Simulation summary

[r2SCAN] BaSb2O6 [P-31m, #162], hole self-trapping: polaron binding energy = 1.00 eV, level position above the VBM = 2.69 eV, lattice deformation energy = 1.69 eV
[r2SCAN] Ti3GaC2 MAX phase, (10-10)-oriented surface, terminated by TiGa over TiC and, on the other side, terminated by TiC over TiC: mean specific surface energy = 3.16 J/m2, mean surface stress (f_xx + f_yy)/2 (tension positive) = 0.6 N/m
[r2SCAN with HSE06 band edges] Ga8SbAs7 [F-43m], Sb on As's site, site 4b at 0.5 0.5 0.5, in the growth that favours it most: ΔH_f (E_F = E_VBM + E_g/2) = 0.13 eV
[r2SCAN+rVV10] BaCaPtAl [R3m]: minimum Pt–Al interatomic distance = 2.49 Å, minimum Ca–Pt interatomic distance = 3.11 Å, minimum Ba–Al interatomic distance = 3.45 Å
[r2SCAN+rVV10 with HSE06 band edges] HgZn2Te3 [Cc, #9], point defect Sm_Hg (remark: further charges may be stable; 4f levels left out): (-1/+1) thermodynamic transition level above the valence band edge = 1.38 eV, (-1/+1) thermodynamic transition level below the conduction band edge = 0.06 eV
[HSE06] Cs2Cu3ZrF12 [R-3m], (0001) surface, ending in Cs over 3 F, from the bulk band edges: ionization potential = 8.02 eV
[r2SCAN] ordered In0.75Ga0.25P [P-43m, #215], (110)-oriented surface, terminated by P over 2 In and, on the other side, terminated by InGaP2 over P: mean specific surface energy = 0.73 J/m2, mean surface stress (f_xx + f_yy)/2 (tension positive) = 0.4 N/m
[HSE06] Ge, C_Ge-As_Ge associate: E_b (energy released on pairing) for E_F at the VBM = -0.40 eV, E_b (energy released on pairing) for E_F at midgap = -0.40 eV, E_b (energy released on pairing) for E_F at the CBM = 0.14 eV, E_b (energy released on pairing) for neutral defects = -0.03 eV